First-principles data

Formula & Symmetry & Method & Result \\
\hline
PtPd8 & I4/mmm & PET-OMAD-S (machine-learned potential) & C$_{44}$ 68.25 GPa; ν (Hill average) 0.411; longitudinal sound speed in the polycrystalline material 4.486 km/s; isotropic aggregate V$_S$ 1.743 km/s; θ$_D$ from elastic constants 240.9 K \\
CaNiSi$_2$ & P6$_3$/mmc, no. 194 & SevenNet-0 (machine-learned potential) & C$_{44}$ 22.74 GPa; ν (Hill average) 0.370; longitudinal sound speed in the polycrystalline material 5.202 km/s; isotropic aggregate V$_S$ 2.363 km/s; θ$_D$ from elastic constants 305.7 K \\
Co2AgCu & R-3m & EAM (force field) & C$_{44}$ 40.12 GPa; ν (Hill average) 0.358; longitudinal sound speed in the polycrystalline material 4.652 km/s; isotropic aggregate V$_S$ 2.189 km/s; θ$_D$ from elastic constants 311.6 K \\
Zn$_2$Al$_3$MnS$_8$ & R$\bar{3}$m, no. 166 & PET-OMat-S (machine-learned potential) & C$_{44}$ 40.27 GPa; maximum zone-centre phonon frequency ω$_{max}$ of the modelled cell 421.6 cm-1; ν (Hill average) 0.259; longitudinal sound speed in the polycrystalline material 6.391 km/s; isotropic aggregate V$_S$ 3.643 km/s; θ$_D$ from elastic constants 458.5 K \\
CaMg6Zn6 & P6/mmm & PET-OMAD-S (machine-learned potential) & C$_{44}$ 22.90 GPa; ν (Hill average) 0.265; longitudinal sound speed in the polycrystalline material 4.704 km/s; isotropic aggregate V$_S$ 2.660 km/s; θ$_D$ from elastic constants 333.4 K \\
CdMg$_4$O$_5$ & I$\bar{4}$, no. 82 & MACE-MPA-0 (machine-learned potential) & C$_{44}$ 63.33 GPa; maximum zone-centre phonon frequency ω$_{max}$ of the modelled cell 494.5 cm-1; ν (Hill average) 0.320; longitudinal sound speed in the polycrystalline material 6.415 km/s; isotropic aggregate V$_S$ 3.304 km/s; θ$_D$ from elastic constants 468.2 K \\
Ba$_3$Sr$_3$Ge$_2$O$_2$ & R$\bar{3}$m, no. 166 & DFT (r2SCAN) & C$_{44}$ 34.77 GPa; ν (Hill average) 0.206; longitudinal sound speed in the polycrystalline material 4.275 km/s; isotropic aggregate V$_S$ 2.602 km/s; θ$_D$ from elastic constants 280.6 K \\
LiLuTe2 & R-3m & PET-OMAD-S (machine-learned potential) & C$_{44}$ 20.99 GPa; ν (Hill average) 0.272; longitudinal sound speed in the polycrystalline material 2.913 km/s; isotropic aggregate V$_S$ 1.631 km/s; θ$_D$ from elastic constants 180.8 K \\
Mg$_2$AgAlS$_4$ & I$\bar{4}$2m, no. 121 & MACE-MPA-0 (machine-learned potential) & C$_{44}$ 27.27 GPa; ν (Hill average) 0.357; longitudinal sound speed in the polycrystalline material 5.357 km/s; isotropic aggregate V$_S$ 2.524 km/s; θ$_D$ from elastic constants 300.0 K \\
CrTi2ZrN4 & R3m & SevenNet-0 (machine-learned potential) & C$_{44}$ 90.15 GPa; ν (Hill average) 0.355; longitudinal sound speed in the polycrystalline material 7.690 km/s; isotropic aggregate V$_S$ 3.641 km/s; θ$_D$ from elastic constants 562.7 K \\
Hf$_2$GaN & R3m, no. 160 & PET-MAD-S 1.6 (machine-learned potential) & C$_{44}$ 104.4 GPa; ν (Hill average) 0.218; longitudinal sound speed in the polycrystalline material 4.955 km/s; isotropic aggregate V$_S$ 2.977 km/s; θ$_D$ from elastic constants 393.1 K \\
Mn2Fe4Ga2C & P4/mmm & SevenNet-0 (machine-learned potential) & C$_{44}$ 82.54 GPa; ν (Hill average) 0.317 \\
Sc$_5$Ir$_4$In & P4/mmm, no. 123 & PET-OMat-S (machine-learned potential) & C$_{44}$ 58.33 GPa; ν (Hill average) 0.280; longitudinal sound speed in the polycrystalline material 4.295 km/s; isotropic aggregate V$_S$ 2.375 km/s; θ$_D$ from elastic constants 299.1 K \\
Ag$_5$Cu$_4$ & P31m, no. 157 & PET-OMat-S (machine-learned potential) & C$_{44}$ 22.89 GPa; ν (Hill average) 0.393 \\
MgZrPtAg & F$\bar{4}$3m, no. 216 & DFT-PBEsol & C$_{44}$ 53.01 GPa; ν (Hill average) 0.370; longitudinal sound speed in the polycrystalline material 4.323 km/s; isotropic aggregate V$_S$ 1.960 km/s; θ$_D$ from elastic constants 252.9 K \\
MgBePb$_2$As$_4$ & I$\bar{4}$, no. 82 & PET-MAD-S 1.6 (machine-learned potential) & C$_{44}$ 34.51 GPa; maximum zone-centre phonon frequency ω$_{max}$ of the modelled cell 485.3 cm-1; ν (Hill average) 0.289; longitudinal sound speed in the polycrystalline material 3.841 km/s; isotropic aggregate V$_S$ 2.092 km/s; θ$_D$ from elastic constants 233.9 K \\